| Formula | Symmetry | Method | Effective mass of electrons [m0] |
|---|---|---|---|
| PbZn4Se2Te3 | R3m | PBEsol | 0.71 |